Computed values

Crystal & Space group & System & Functional & Remark & Result \\
\hline
(131)-oriented NiFe$_2$ surface & Cmcm & outermost layer NiFe2, subsurface NiFe2 & DFT-r2SCAN & - & outer atoms move out from slab middle (Ni) -0.16 Å \\
(20$\bar{1}$)-oriented Ir$_3$BiBa$_2$O$_{12}$ surface & C2/m & outermost layer Bi, subsurface Ba & DFT-r2SCAN & - & work function 3.80 eV \\
(110)-oriented L12 AlCu$_3$ surface & - & outermost layer a half-occupied layer of CuAl, subsurface 2 Cu & DFT-r2SCAN & - & tensile surface stress averaged over directions 1.8 N/m \\
(001)-oriented ordered CdSnSb$_{1.5}$P$_{0.5}$ surface & C2 & outermost layer a half-occupied layer of Cd, subsurface Sb & r2SCAN+rVV10 & - & work function 4.47 eV \\
PbSe$_2$ (lead diselenide) & Pa$\bar{3}$ & O on the Se site (O$_{Se}$), at the defect's most favorable μ limit & r2SCAN+rVV10 with HSE06 band edges & further charges may be stable & formation energy with Fermi level in mid gap -1.01 eV \\
DyMoO4Cl & C2/m & Mg on Dy's site & r2SCAN with HSE06 band edges & - & unpaired electrons outside 4f shells (charge +1) 0.00; unpaired electrons outside 4f shells (charge 0) 1; unpaired electrons outside 4f shells (charge -1) 0.00 \\
Ca3Rh4Al12 & P63/mmc & (10-10) surface, ending in 4 Al over Ca and, on the other side, ending in 2 Ca over 4 Al & DFT-r2SCAN & - & mean surface energy 1.38 J/m²; mean tensile surface stress averaged over directions 1.3 N/m \\
TaLi$_7$O$_6$ & R3 & F on the O site (F$_{O}$), 9b position, fractional coordinates 0.05, 0.68, 0.09, optimal growth conditions for forming the defect & r2SCAN with HSE06 band edges & - & formation energy with Fermi level at valence band top (charge +1) -3.25 eV; formation energy with Fermi level at valence band top (charge 0) 1.97 eV; formation energy with Fermi level at valence band top (charge -1) 8.21 eV \\
CuGeO$_3$ (copper metagermanate) & P2$_1$/c & (100)-oriented surface, outermost layer a half-occupied layer of O, subsurface a half-occupied layer of Ge, a half-occupied layer of O and O, from the bulk band edges & DFT-r2SCAN & - & electron affinity 5.53 eV \\
La2NiO3F2 & Cccm & neutral O vacancy, site 8h at 0 0.23 0.25, O-rich & r2SCAN+U & - & formation energy 5.41 eV \\
BeCN2 & I-42d & interstitial N & r2SCAN with HSE06 band edges & - & zero phonon line (electron capture at charge 0) 3.81 eV; relaxation energy (electron capture at charge 0) 1.35 eV; mean phonon energy (electron capture at charge 0) 109 meV; lower bound on the Huang Rhys factor (electron capture at charge 0) 12.3; classical barrier to nonradiative capture (electron capture at charge 0) 1.13 eV; emission peak if radiative (electron capture at charge 0) 2.46 eV \\
(100)-oriented In$_5$Y$_4$La surface & P4/mmm & outermost layer 5 In, subsurface LaY$_4$ & DFT-r2SCAN & - & work function 4.02 eV \\
elemental silicon-I & - & substitutional Se atom next to a substitutional Ge atom (Se$_{Si}$–Ge$_{Si}$) & DFT-HSE06 & - & transition level above valence band (+2/+1) 0.57 eV; transition level below conduction band (+2/+1) 0.58 eV; transition level above valence band (+1/0) 0.92 eV; transition level below conduction band (+1/0) 0.22 eV \\
SnTiO$_3$ & P2$_1$/m & Sb on the Sn site (Sb$_{Sn}$) & r2SCAN+rVV10 with HSE06 band edges & further charges may be stable & zero phonon line (hole capture at charge 0) 2.30 eV; relaxation energy (hole capture at charge 0) 0.79 eV; mean phonon energy (hole capture at charge 0) 74 meV; lower bound on the Huang Rhys factor (hole capture at charge 0) 10.7; classical barrier to nonradiative capture (hole capture at charge 0) 0.72 eV; emission peak if radiative (hole capture at charge 0) 1.51 eV \\
Zn$_2$MgS$_3$ & Imm2 & Al on the Zn site (Al$_{Zn}$) & r2SCAN with HSE06 band edges & - & transition level above valence band (+1/0) 3.64 eV; transition level below conduction band (+1/0) 0.05 eV \\
BAs & - & In migration by the interstitial mechanism, zinc-blende, charge +1 & DFT-HSE06 & In r2SCAN another form that isn't compact lies up to 0.4 eV below the one that the barrier counts from; this method missed its lab check & migration barrier (at least along [1 0 0]) 2.50 eV \\
AgCd2GaS4 & I-42m & Li on Cd's site & r2SCAN with HSE06 band edges & further charges may be stable & transition level above valence band (0/-1) 0.45 eV; transition level below conduction band (0/-1) 1.65 eV \\
pre-perovskite lead(II) titanate & I4/m & Pb self-interstitial (Pb$_{i}$) & r2SCAN with HSE06 band edges & further charges may be stable & unpaired electrons (charge +2) 0.00; unpaired electrons (charge +1) 1; unpaired electrons (charge 0) 0.00 \\
(10$\bar{1}$1)-oriented NiFeTi$_2$Sb$_2$ surface & R3m & outermost layer Sb, subsurface Ti and Ni, from the bulk band edges & DFT-r2SCAN & - & ionization energy 4.93 eV \\
cubic strontium titanium trioxide & - & neutral Ti monovacancy (V$_{Ti}$), Ti-rich & DFT-r2SCAN & - & unrelaxed formation energy 17.70 eV; change of net moment 2 μB \\
NiCa & P6$_3$/mmc & - & r2SCAN+rVV10 & - & magnetisation 0.025 T; spin polarisation at Fermi level 29 % \\
Sc6IrTe2 & P-62m & (10-10) surface, ending in Sc over Te & DFT-r2SCAN & - & outer atoms move out from slab middle (Sc) -0.25 Å \\
cubic Ga12PtTb4(111) & Im-3m & Pt termination above 3 Ga and, on the other side, 3 Ga termination above Tb4Ga6 & DFT-r2SCAN & - & mean surface energy 1.19 J/m²; mean tensile surface stress averaged over directions 2.1 N/m \\
LiGaSiO4 & Pna21 & (210) surface, ending in O over GaO, from the bulk band edges & DFT-r2SCAN & - & ionization energy 7.55 eV \\
PmPr$_2$Cs$_3$S$_6$ & C2/m & S monovacancy (V$_{S}$), 4i Wyckoff site with reduced coordinates (0.23, 0, 0.69) & r2SCAN+rVV10 with HSE06 band edges & further charges may be stable & emission width at 300 K (hole capture at charge +1) 0.44 eV \\
ordered AlAs$_{0.5}$P$_{0.5}$ & P$\bar{4}$m2 & Ni on the Al site (Ni$_{Al}$) & DFT-HSE06 & - & transition level above valence band (0/-1) 0.63 eV; transition level below conduction band (0/-1) 1.29 eV \\
RbTiBr3 & P-1 & (010) surface, ending in RbBr over 2 Br, from the bulk band edges & DFT-HSE06 & - & electron affinity 1.57 eV \\
chalcopyrite copper aluminium disulphide & - & F on the S site (F$_{S}$), at the defect's most favorable μ limit & r2SCAN with HSE06 band edges & further charges may be stable & formation energy with Fermi level at valence band top (charge +1) 0.52 eV; formation energy with Fermi level at valence band top (charge -1) 4.84 eV \\
TaAlCaO$_5$ & C2/c & Mg on the Al site (Mg$_{Al}$), at the defect's most favorable μ limit & r2SCAN with HSE06 band edges & - & formation energy with Fermi level in mid gap 0.80 eV \\
(0001)-oriented h-RuZrAs surface & - & outermost layer Zr$_3$As, subsurface Ru$_3$As$_2$ and, on the other side, outermost layer Ru$_3$As$_2$, subsurface Zr$_3$As & DFT-r2SCAN & - & mean surface energy 2.11 J/m²; mean tensile surface stress averaged over directions 1.1 N/m \\
(110)-oriented IrSc$_2$O$_6$ surface & P4$_2$/mnm & outermost layer O, subsurface 2 O & DFT-r2SCAN & - & work function 6.48 eV \\
Cu2SnS3 & Cc & Al on Sn's site, in the growth that favours it most & r2SCAN with HSE06 band edges & further charges may be stable & formation energy with Fermi level at valence band top (charge -1) 0.65 eV \\